Computed values

When the conversion of surface-bound Me-amd and CH3OH into surface-bound HMe-amd and CH3O on rhodium (111) (HMe-amd: N,N'-dimethylacetamidine, Me-amd: N,N'-dimethylacetamidinate) is calculated with rev-vdW-DF2 (remark: this method missed its lab check), the activation barrier with respect to the separately adsorbed reactants is 0.12 eV. When gaseous RuCl2(OH) (name: dichloro(hydroxo)ruthenium) is calculated with binary-encounter-Bethe (BEB) theory on Hartree-Fock orbitals with an ωB97M-V threshold (remark: not checked against measurements; Hartree-Fock's electronic state may differ from DFT's; a ground state's spin is unsure), the total EI cross section (70 eV) is 11.8 Å², the total EI cross section (100 eV) is 11.7 Å², the total EI cross section (200 eV) is 9.53 Å², the total EI cross section (500 eV) is 5.73 Å² and the total EI cross section (1000 eV) is 3.51 Å². When the gas-phase protolysis TiI4 + N2H4 → Ti(NH2NH)I3 + HI is calculated with transition-state theory with Eckart tunneling on ωB97M-V//ωB97X-D3(BJ) (remark: this method missed its lab check on rates; overstated, as the saddle lies below the reactants), the log10 k at 100 °C (high-pressure limit, k in cm³ molecule⁻¹ s⁻¹) is -11.9, the log10 k at 200 °C (high-pressure limit, k in cm³ molecule⁻¹ s⁻¹) is -12.4, the log10 k at 300 °C (high-pressure limit, k in cm³ molecule⁻¹ s⁻¹) is -12.7 and the log10 k at 400 °C (high-pressure limit, k in cm³ molecule⁻¹ s⁻¹) is -12.9. We ran HSE06 on r²SCAN geometries on an O atom (bonded to 1 Ga and 2 Zn; 3.30 Å from the defect) at an O vacancy (charge 0; the missing O was bonded to 2 Ga and 1 Zn; nearest metals Ga at 1.5 Å, Ga at 1.8 Å, Ga at 3.2 Å, Zn at 3.3 Å and Zn at 3.4 Å) in amorphous mixed oxide of indium, gallium and zinc in the atomic proportions 1:1:2 (remark: such values missed their lab check; a learned potential made the glass; includes a lasting rearrangement of the glass) and found that its ¹⁷O quadrupole coupling C_Q (eQV_zz/h) is 6.12 MHz.